Calculated properties

When ZnBa2O2BrCl (No. 8) is calculated with WC (remark: doubtful: it includes the strain energy of another functional's geometry), the energy relative to the composition-weighted average of Ba2ZnO2Cl2 and Ba2ZnO2Br2 in their C2/m forms is 3.837 meV per atom.